{"compound": "TiWGe4", "space_group": "F222", "method": "HISS", "volume [Å³ per atom]": 15.2}